Computed values

[r2SCAN] ScRuPtZn in Pmmm: Ru quadrupolar coupling constant CQ (absolute value) = 69.3 MHz, frequency of the uppermost Ru NQR line = 20.3 MHz, main component Vzz of the EFG tensor at Zn = -1.86 ×10²¹ V/m², EFG asymmetry parameter η at the Zn site = 0.89, Zn quadrupolar coupling constant CQ (absolute value) = 5.50 MHz, frequency of the uppermost Zn NQR line = 1.48 MHz
[r2SCAN] La2Mg3Co2 in C2/m: Co quadrupolar coupling constant CQ (absolute value) = 26.7 MHz, frequency of the uppermost Co NQR line = 5.51 MHz
[r2SCAN+rVV10] Cs2SrH4 in I4/mmm: Sr quadrupolar coupling constant CQ (absolute value) = 1.72 MHz, frequency of the uppermost Sr NQR line = 0.286 MHz
[r2SCAN] double perovskite Ca₂GaTaO₆: Ga quadrupolar coupling constant CQ (absolute value) = 2.54 MHz, frequency of the uppermost Ga NQR line = 1.29 MHz, main component Vzz of the EFG tensor at Ta = -3.08 ×10²¹ V/m², EFG asymmetry parameter η at the Ta site = 0.79, Ta quadrupolar coupling constant CQ (absolute value) = 236 MHz, frequency of the uppermost Ta NQR line = 47.1 MHz
[r2SCAN+U] Ba1 Cu1 La2 O5 in I4cm: La quadrupolar coupling constant CQ (absolute value) = 42.2 MHz, frequency of the uppermost La NQR line = 8.98 MHz, main component Vzz of the EFG tensor at Cu = -20.5 ×10²¹ V/m², EFG asymmetry parameter η at the Cu site = 0.51, Cu quadrupolar coupling constant CQ (absolute value) = 109 MHz, frequency of the uppermost Cu NQR line = 56.7 MHz
[r2SCAN] Ag5 Ca1 O6 Sb1 in P-31c: Sb quadrupolar coupling constant CQ (absolute value) = 1.56 MHz, frequency of the uppermost Sb NQR line = 0.468 MHz, main component Vzz of the EFG tensor at O = 8.37 ×10²¹ V/m², EFG asymmetry parameter η at the O site = 0.73, O quadrupolar coupling constant CQ (absolute value) = 5.18 MHz, frequency of the uppermost O NQR line = 1.43 MHz
[r2SCAN] V2MnNi9 in P4/mmm: Mn quadrupolar coupling constant CQ (absolute value) = 4.46 MHz, frequency of the uppermost Mn NQR line = 1.34 MHz
[r2SCAN] Ag1 Cu2 Mn1 S4 in I-42m: S quadrupolar coupling constant CQ (absolute value) = 2.47 MHz, frequency of the uppermost S NQR line = 1.25 MHz
[r2SCAN] ZrCrSi in Pnma: Cr quadrupolar coupling constant CQ (absolute value) = 4.53 MHz, frequency of the uppermost Cr NQR line = 2.30 MHz, main component Vzz of the EFG tensor at Si = 0.55 ×10²¹ V/m², EFG asymmetry parameter η at the Si site = 0.16
[r2SCAN+U+rVV10] NaCuMnCl5 in C2/c: Cu quadrupolar coupling constant CQ (absolute value) = 68.4 MHz, frequency of the uppermost Cu NQR line = 34.3 MHz, main component Vzz of the EFG tensor at Mn = -7.65 ×10²¹ V/m², EFG asymmetry parameter η at the Mn site = 0.51, Mn quadrupolar coupling constant CQ (absolute value) = 61.0 MHz, frequency of the uppermost Mn NQR line = 17.5 MHz
[r2SCAN+rVV10] C₁₆H₂₂N₄NiO₁₀S₂ in P-1: S quadrupolar coupling constant CQ (absolute value) = 1.87 MHz, frequency of the uppermost S NQR line = 1.08 MHz
[r2SCAN] MnPd6Sb2 in C2/m: Sb quadrupolar coupling constant CQ (absolute value) = 51.5 MHz, frequency of the uppermost Sb NQR line = 14.7 MHz
[r2SCAN] La3CoInS7 in P63: Co quadrupolar coupling constant CQ (absolute value) = 105 MHz, frequency of the uppermost Co NQR line = 22.5 MHz, main component Vzz of the EFG tensor at In = -2.46 ×10²¹ V/m², EFG asymmetry parameter η at the In site = 0.00, In quadrupolar coupling constant CQ (absolute value) = 45.9 MHz, frequency of the uppermost In NQR line = 7.65 MHz
[r2SCAN] ScCo2In in Pmma: In quadrupolar coupling constant CQ (absolute value) = 93.9 MHz, frequency of the uppermost In NQR line = 14.5 MHz
[r2SCAN+rVV10] Cl1 Cs1 Se2 Th1 in P2₁/m: Th quadrupolar coupling constant CQ (absolute value) = 929 MHz, frequency of the uppermost Th NQR line = 261 MHz, main component Vzz of the EFG tensor at Cl = 2.99 ×10²¹ V/m², EFG asymmetry parameter η at the Cl site = 0.52, Cl quadrupolar coupling constant CQ (absolute value) = 5.90 MHz, frequency of the uppermost Cl NQR line = 3.08 MHz
[r2SCAN+rVV10] C₁₆H₁₀F₁₀KNO in P-1: O quadrupolar coupling constant CQ (absolute value) = 11.5 MHz, frequency of the uppermost O NQR line = 3.11 MHz, main component Vzz of the EFG tensor at N = 8.18 ×10²¹ V/m², EFG asymmetry parameter η at the N site = 0.23, N quadrupolar coupling constant CQ (absolute value) = 4.04 MHz, frequency of the uppermost N NQR line = 3.26 MHz